DFT results

r²SCAN run on chalcopyrite-type CuN2P, -2.4% uniaxial strain along [001] (remark: without LO-TO splitting) finished: top zone-centre optical mode = 1030 cm^-1
HISS run on L12 AuPd3 in Pm-3m (remark: without LO-TO splitting) finished: top zone-centre optical mode = 202 cm^-1
PBEsol run on SrAl2Te4 in I422, -2.25% biaxial strain in the (001) plane, other dimensions held (remark: without LO-TO splitting) finished: top zone-centre optical mode = 345 cm^-1
HSE06 run on Ir5RhSi4 in C2/m, +3.6% biaxial strain in the (001) plane (remark: without LO-TO splitting) finished: top zone-centre optical mode = 452 cm^-1
PET-MAD-S 1.6 (machine-learned potential) run on C2InNb4P in P-6m2 (remark: without LO-TO splitting) finished: top zone-centre optical mode = 573 cm^-1
rev-vdW-DF2 run on MoRuTi2 in P4/mmm (remark: without LO-TO splitting) finished: top zone-centre optical mode = 326 cm^-1
PET-OMAD-S (machine-learned potential) run on I6IrLiRb2 in P-3m1, at 2 GPa (remark: without LO-TO splitting) finished: top zone-centre optical mode = 278 cm^-1
HISS run on AgNaSiTe4Zn in I-4 (remark: without LO-TO splitting) finished: top zone-centre optical mode = 373 cm^-1